{"formula": "reaction RhCp(CO)2* → Rh(CO)2* + (Cp)* on Rh(211) precovered with 11.2 H per nm²", "case": "slab area 1.78 × 10⁻¹⁴ cm² per cell", "xc": "r2SCAN+rVV10//rev-vdW-DF2", "remark": "the same calculation in rev-vdW-DF2 missed its lab check on clean surfaces' barriers; only an estimate, as no saddle converged; the slab's lower magnetic state isn't used; the clean surface's value is doubtful", "transition-state energy relative to that on the clean surface, both referenced to the gas phase [eV]": 1.48}
{"formula": "SiH2Cl2* dissociating to SiH2Cl* + Cl* on Co/Si-terminated CoSi(100) at 1.3 iPr-amd/nm²", "case": "1.56 nm² cell, iPr-amd: N,N'-diisopropylacetamidinate", "xc": "r2SCAN+rVV10//rev-vdW-DF2", "remark": "the same calculation in rev-vdW-DF2 missed its lab check on clean surfaces' barriers; the barrier may be too high, as the path starts above the reactants' lowest state; the slab's lower magnetic state isn't used; the clean surface's value is doubtful; the clean surface's cell may differ in width", "transition-state energy relative to that on the clean surface, both referenced to the gas phase [eV]": -0.04}
{"formula": "bond-breaking step CH3OH* → CH3O* + hydrogen adatom on ruthenium (10-15) with a preadsorbed C2H5 density of 5.9 nm⁻²", "case": "slab area 1.35 × 10⁻¹⁴ cm² per cell", "xc": "RPBE//rev-vdW-DF2", "remark": "the layer has a lower arrangement that the search missed; the search may have missed a lower arrangement of the layer", "transition-state energy relative to that on the clean surface, both referenced to the gas phase [eV]": 1.35}
{"formula": "fragmentation of adsorbed TiCl4 into adsorbed TiCl3 and one chlorine adatom on the Si-terminated (111) face of C54 TiSi2 precovered with hydrogen at an areal density of 17.6 atoms/nm²", "case": "slab area 1.36 × 10⁻¹⁴ cm² per cell", "xc": "rev-vdW-DF2", "remark": "this method missed its lab check on clean surfaces' barriers; the layer has a lower arrangement that the search missed; the barrier may be too high, as the path starts above the reactants' lowest state; the surface itself rearranges; the search may have missed a lower arrangement of the layer; may include a further rebuilding of the surface; it binds differently on the clean surface", "transition-state energy relative to that on the clean surface, both referenced to the gas phase [eV]": 0.88}
{"formula": "SiH2I2(a) → SiH2I(a) + I(a) on Si-terminated t-WSi2(112) predosed to a coverage of 12.9 O atoms/nm²", "case": "slab area 1.24 × 10⁻¹⁴ cm² per cell", "xc": "r2SCAN+rVV10//rev-vdW-DF2", "remark": "the same calculation in rev-vdW-DF2 missed its lab check on clean surfaces' barriers; the surface itself rearranges; may include a further rebuilding of the surface; only an estimate, as no saddle converged; it binds differently on the clean surface", "transition-state energy relative to that on the clean surface, both referenced to the gas phase [eV]": 1.30}
{"formula": "elementary step HCHO* → HCO* + H* on the Ir(111) surface precovered by 2.5 Me-amd nm⁻²", "case": "1.61 nm² cell, Me-amd: N,N'-dimethylacetamidinate", "xc": "r2SCAN+rVV10//rev-vdW-DF2", "remark": "the same calculation in rev-vdW-DF2 missed its lab check on clean surfaces' barriers; the clean surface's value is doubtful; the clean surface's cell may differ in width", "transition-state energy relative to that on the clean surface, both referenced to the gas phase [eV]": -0.10}
{"formula": "reaction Mo(CH2CHCH2)Cp(CO)2* + O* → Mo(CH2CHCH2)(CO)2* + cyclo[CH(O)CHCHCHCH]* on Mo(110) precovered with 9.1 O per nm²", "case": "slab area 1.75 × 10⁻¹⁴ cm² per cell", "xc": "RPBE//rev-vdW-DF2", "remark": "the layer rearranges into a higher form than its reference, and a lower one may exist; the clean surface's value is doubtful; the barrier may be too low, as DFT didn't follow the whole path; only an estimate, as no saddle converged; the clean surface's cell may differ in width; it binds differently on the clean surface", "transition-state energy relative to that on the clean surface, both referenced to the gas phase [eV]": 2.85}
{"formula": "reaction Ni(tmeda)Cl2* + H* → Ni(tmeda)Cl* + HCl* on Ni/Si-terminated NiSi(111) precovered with 2.6 H per nm²", "case": "1.54 nm² cell, tmeda: tetramethylethylenediamine", "xc": "RPBE//rev-vdW-DF2", "remark": "it binds differently on the clean surface; the clean surface's cell may differ in width; the clean surface's value is doubtful", "transition-state energy relative to that on the clean surface, both referenced to the gas phase [eV]": 0.52}